Calculated properties

| crystal | case | method | remark | zinc-67 quadrupolar coupling C_Q [MHz] |
|---|---|---|---|---|
| low-density amorphous InGaZnO4 (5.24 g/cm³) | Zn atom (bonded to 4 O at 1.94 to 2.04 Å), quenched structure 2, no defects | r²SCAN with semicore states | such values missed their lab check; a learned potential made the glass; the sign means little, as η is near 1 | -13.1 |